When the reaction of adsorbed cyclo[C(CC)CCC(CH)CHCH] with adsorbed O to adsorbed cyclo[C(C)CCC(CC)CHCH] and OH on Ru(10-15) is calculated with rev-vdW-DF2 (remark: this method missed its lab check), the ETS − EIS, with the reactants adsorbed separately as the initial state is 1.77 eV.